Computed values

Compound  Symmetry  Functional  Formation enthalpy [eV/atom]  experimental value
Mg2ZnBN3  P63/mmc  r²SCAN  -0.88  -
PbZrO4  P21212  r²SCAN  -2.32  -
Sr3Ga2O6  R-3c  HSEsol  -2.56  -
A15 V3Si  -  r2SCAN+rVV10  -0.52  formation enthalpy = -36.9 kcal/mol, or -0.4 eV/atom (298 K)